Task: estimate the OFR2 result for CoNiTe$_2$O$_2$ [P4mm, No. 99].
Answer: magnetic moment 0.15 μB/atom